DFT results

Q: What does r2SCAN+rVV10 give for the reaction CHO2* + H* → HCOOH at a full inhibitor layer of HCOOH (bound by HCOOH + NH2* → CHO2* + NH3; 4.3 per nm²) on non-crystalline Si$_{3}$N$_{4}$ with 4.3 surface NH$_{2}$ and 4.3 surface NH per square nanometer (supercell area of 1.16 nm²) (remark: this method missed its lab check on layers' densities and losses; its edge-sharing tetrahedra may be unusually reactive; one patch of a glass that a learned potential made; the slab has a lower form)?
A: The reaction energy (to the separated products) is 4.85 eV.

Task: estimate the optB88-vdW//rev-vdW-DF2 result for bond cleavage in adsorbed CH$_{3}$CH$_{2}$CH$_{3}$ yielding CH$_{3}$CH$_{2}$CH$_{2}$* + H* on the Mo/Si termination of tetragonal MoSi$_{2}$(110) (remark: not checked against measurements).
Answer: reaction energy (each species adsorbed separately) 0.32 eV

Q: What does optB88-vdW//r2SCAN+rVV10 give for the reaction [C2H3O2]* + RuCp2 → C5H5* + [C2H3O2]Ru(C5H5) (RuCp2 = bis(cyclopentadienyl)ruthenium) at a full inhibitor layer of acetic acid (bound by AcOH + OH* → C2H3O2* + H2O; 0.7 per nm²) on methylated amorphous SiO$_{2}$ with 2.8 Si-CH$_{3}$/nm² and 1.4 OH/nm² (model of SiOCH) (supercell area of 1.45 nm²) (remark: not checked against measurements; one patch of a glass that a learned potential made; the by-product is still bonded; the slab may have a lower form)?
A: The reaction energy (from the separated reactants to an intermediate that still holds the by-product) is 1.75 eV.

Task: estimate the r2SCAN+rVV10//rev-vdW-DF2 result for the reaction Ti(N(CH3)2)4* → Ti(N(CH3)2)3* + N(CH3)2* on Si-terminated C54-TiSi2(111) (remark: this method puts whole depositions too far uphill).
Answer: reaction energy (each species adsorbed separately) -0.43 eV

Task: estimate the RPBE//rev-vdW-DF2 result for the reaction Al(CH$_{3}$)$_{2}$ClF* + TiF$_{3}$* → Ti(CH$_{3}$)F$_{3}$* + Al(CH$_{3}$)ClF* on the Al-terminated Al$_{3}$Ti(110) surface (remark: this method puts whole depositions too far uphill).
Answer: reaction energy (each species adsorbed separately) -0.38 eV

Task: estimate the r2SCAN+rVV10//rev-vdW-DF2 result for the reaction Rh(C2H4)2(acac)* + O* → Rh(C2H4)2* + CH3C(O)2CHC(CH3)O* on Rh(111) (acac: acetylacetonate) (remark: this method puts whole depositions too far uphill; the slab's lower magnetic state isn't used).
Answer: reaction energy (each species adsorbed separately) 1.00 eV

Q: What does rev-vdW-DF2 give for the surface step CH$_{2}$C(O)CHC(CH$_{2}$)O* + O* → CH$_{2}$C(O)CHC(CH)O* + OH* on the (111) face of molybdenum (remark: not checked against measurements)?
A: The reaction energy (each species adsorbed separately) is 0.64 eV.

Q: What does optB88-vdW//rev-vdW-DF2 give for the reaction CO* → C* + O* on Sc/Si-terminated ScSi(010) (axes c < a < b) (remark: not checked against measurements; the program warned about an electronic state)?
A: The reaction energy (each species adsorbed separately) is -0.49 eV.

Task: estimate the optB88-vdW//rev-vdW-DF2 result for the reaction Ru(CH3CH)Cp(CO)2* → RuCp(CO)2* + CH3CH* on Ru(10-11) (remark: this method puts whole depositions too far uphill).
Answer: reaction energy (each species adsorbed separately) -0.51 eV

Task: estimate the r2SCAN+rVV10 result for the reaction Ru(EtCp)(dmpd) → C14H19Ru* + H* (by C-H scission, on the surface's metal atoms; Ru(EtCp)(dmpd) = (2,4-dimethylpentadienyl)(ethylcyclopentadienyl)ruthenium) on TiN(100) (clean surface) (supercell area of 1.16 nm²) (remark: not checked against measurements).
Answer: reaction energy (from the separated reactants to the adsorbed products) -0.71 eV

Q: What does RPBE//rev-vdW-DF2 give for the reaction TiCpCl* → TiCl* + (Cp)* on Al-terminated γ-TiAl(110) (remark: this method puts whole depositions too far uphill; may include the slab's own magnetism)?
A: The reaction energy (each species adsorbed separately) is 1.27 eV.

Q: What does optB88-vdW//r2SCAN+rVV10 give for the reaction O-H* + MoCl5 → O-MoCl4* + HCl at a full inhibitor layer of methanethiol (bound by MeSH + OH* → CH3S* + H2O; 4.5 per nm²), less one molecule per cell, on amorphous Al2O3 with 7.2 OH per nm² (1.11 nm² cell) (remark: not checked against measurements; one patch of a glass that a learned potential made; the slab has a lower form)?
A: The reaction energy (from the separated reactants to the separated products) is -0.40 eV.

Task: estimate the HSE06-D3(BJ)//r2SCAN+rVV10 result for the etch step (*Si)2(*SiF)Si• + Cl2(g) → (*Si)2(*SiF)SiCl + Cl(g) (the dangling bond taking Cl from Cl2) on Si(100)-(2×1) passivated with one F per dimer atom (two per dimer) (cell area 1.18 nm²) (remark: not checked against measurements; other bonds change too; without the halogen atom's spin-orbit coupling).
Answer: reaction energy (from the separated reactants to the separated products) -1.56 eV

Task: estimate the RPBE//rev-vdW-DF2 result for the loss of one H atom from adsorbed Si$_{2}$H$_{6}$ to the Ir(111) surface, leaving SiH$_{3}$SiH$_{2}$* and H*, at a silicon precoverage of 7.8 atoms per nm² (A = 1.03 nm²) (remark: not checked against measurements).
Answer: reaction energy (each species adsorbed separately) -1.05 eV

Q: What does r2SCAN+rVV10//rev-vdW-DF2 give for *CH$_{3}$C(CH)NH$_{2}$ → *CH$_{3}$C(CH)NH + *H on the Al/Ni-terminated NiAl(110) facet (remark: not checked against measurements)?
A: The reaction energy (each species adsorbed separately) is -0.37 eV.

Task: estimate the r2SCAN+rVV10 result for the etch step Cl2(g) → 2 Cl (each on 1 Al and 2 Ru) (Cl2 breaking its Cl-Cl bond) on clean RuAl(110) slab (cell area 1.00 nm²) (remark: not checked against measurements; r2SCAN+rVV10's magnetism here may be an artefact).
Answer: reaction energy (from the separated reactants to the product) -4.87 eV

Q: What does rev-vdW-DF2 give for the cyclo[C(CH$_{2}$CH$_{3}$)(SiCl$_{3}$)CHCHCHCH](a) → cyclo[C(CH$_{2}$CH$_{3}$)(SiCl$_{2}$)CHCHCHCH](a) + Cl(a) step on a NiSi$_{2}$(111) slab with Si termination (remark: not checked against measurements)?
A: The reaction energy (each species adsorbed separately) is -0.91 eV.

Q: What does optB88-vdW//rev-vdW-DF2 give for the reaction cyclo[CH(SiCl$_{3}$)CHCHCHCH]* → (Cp)* + SiCl$_{3}$* on Co/Si-terminated CoSi$_{2}$(110) (remark: not checked against measurements)?
A: The reaction energy (each species adsorbed separately) is -0.39 eV.

Q: What does rev-vdW-DF2 give for the reaction SiClCH3* → CH3* + SiCl* on Si-terminated PtSi(011) (axes b < a < c) (remark: not checked against measurements)?
A: The reaction energy (each species adsorbed separately) is -0.50 eV.

Q: What does rev-vdW-DF2 give for the reaction cyclo[CH(SiH)CHCHCHCH]* → cyclo[CH(Si)CHCHCHCH]* + H* on Si-terminated NbSi2(10-12) (remark: not checked against measurements)?
A: The reaction energy (each species adsorbed separately) is -0.36 eV.

Task: estimate the r2SCAN+rVV10 result for the reaction C (second layer) + Si (top layer) → C (top layer) + Si (second layer) (direct exchange between the top two layers; the two bonded atoms swap places directly, with no adatom or vacancy to help) on hydrogen-covered silicon (001)-2×1 surface with its in-plane lattice parameter changed by −3.0% (surface supercell of 2.22 nm²) (remark: not checked against measurements).
Answer: reaction energy -0.19 eV

Q: What does rev-vdW-DF2 give for the reaction SiClF2* → SiF2* + Cl* on Co/Si-terminated CoSi(100) (remark: not checked against measurements)?
A: The reaction energy (each species adsorbed separately) is 0.19 eV.

Task: estimate the r2SCAN+rVV10//rev-vdW-DF2 result for the reaction Ta(N(CH3)2)2(NH2)* → Ta(N(CH3)2)(NH2)* + N(CH3)2* on N-terminated ε-TaN(10-11) (remark: this method puts whole depositions too far uphill).
Answer: reaction energy (each species adsorbed separately) -0.33 eV

Q: What does rev-vdW-DF2 give for decomposition of adsorbed CHCHCCC to adsorbed CHCHC and adsorbed C2 on Ni/Si-terminated NiSi(111) (remark: not checked against measurements)?
A: The reaction energy (each species adsorbed separately) is -0.05 eV.